Computed values

Within DFT (r2SCAN), a SrMg2Au(110) slab (Cmcm, no. 63) (16.4 Å thick film) is found to have a WF of 3.5 eV.